Computed values

formula  system  functional  remark  shortest bond from adsorbate Al to surface Re [angstrom]  shortest bond from adsorbate Cl to surface Re [angstrom]  shortest bond from adsorbate C to surface Re [angstrom]  maximum adsorption-induced Al–C bond length change [angstrom]  maximum adsorption-induced Al–Cl bond length change [angstrom]  maximum adsorption-induced C–H bond length change [angstrom]
AlMe2Cl adsorbed on bare Re(0001)  coverage 0.95 per nm², intact  r²SCAN+rVV10  at best metastable, as a reacted form is lower in r2SCAN+rVV10  2.60  2.60  2.42  0.171  0.147  0.021